Calculated properties

compound & system & method & remark & result \\
\hline
amorphous SiO₂ surface at a coverage of 4.1 OH per nm² & Si atom (in a molecule with no bond to the surface; bonded to 3 O and C) of intact adsorbed (3-aminopropyl)triethoxysilane, at a coverage of 0.69/nm² & r2SCAN on r2SCAN+rVV10 geometries & one small patch, and a learned potential made the glass; the surface is metastable, as it has a lower form & ground-state Bader charge of Si 3.09 e; Bader atomic charge q(Si) in the core-hole final state, hole charge counted 2.91 e; gain in QTAIM electron population of the adsorbate due to the core hole (exaggerates the charge transfer) 0.06 \\
H-terminated Si(100)-(2×1) (one H per dimer atom) & surface Si atom (bonded to H and 2 Si, and to Si of the adsorbate; 0.6 Å above the adsorbate-free surface's top heavy atom) beside reacted SiCl2 (inserted into a surface Si-Si bond), at a coverage of 0.85/nm² & r2SCAN on r2SCAN+rVV10 geometries & other products may be lower & ground-state Bader charge of Si 0.95 e; Bader atomic charge q(Si) in the core-hole final state, hole charge counted -0.77 e \\
beta-silicon nitride & oxygen–oxygen defect pair (Oᵢ–Oᵢ), 0 charge state, on the nitrogen site with 3 silicon neighbors between 1.73 and 1.74 Å & r²SCAN & - & Bader effective charge of an individual Si atom at a distance of 1.5 Å from the defect center 3.10 e; Bader effective charge of an individual N atom at a distance of 1.5 Å from the defect center -0.68 e; Bader effective charge of an individual Si atom at a distance of 1.8 Å from the defect center 3.13 e; Bader effective charge of an individual Si atom at a distance of 2.2 Å from the defect center 3.10 e; Bader charge of one N atom 2.7 Å from the defect center (lower value of the 2 types at that distance) -2.23 e; Bader charge of one N atom 2.7 Å from the defect center (higher value of the 2 types at that distance) -1.10 e \\
clean NiSi(010) surface (indexed in Pnma with b as the shortest axis) & surface Si atom (bonded to H, 4 Ni and Si; 0.1 Å above the adsorbate-free surface's top heavy atom) beside reacted trisilylamine (split into H7NSi3 (on Ni and Si), H (on Si) and H (on Ni)), at a coverage of 0.89/nm² & r2SCAN on r2SCAN+rVV10 geometries & the thin slab distorts; the surface is metastable, as it has a lower form; other products may be lower & ground-state Bader charge of Si 0.96 e; Bader atomic charge q(Si) in the core-hole final state, hole charge counted 0.04 e \\